Computed values

r2SCAN on r2SCAN+rVV10 geometries predicts that a surface Zr atom (bonded to 6 O, and to F of the adsorbate; 1.3 Å below the adsorbate-free surface's top heavy atom) beside reacted HF (split into F (on Zr) and H (on O)) on pristine (1̄11) facet of m-ZrO₂ (0.75 nm⁻² coverage) (remark: other products may be lower) has a Zr Bader charge (ground state) of 2.68 e and a Bader atomic charge q(Zr) in the core-hole final state, hole charge counted of 2.73 e.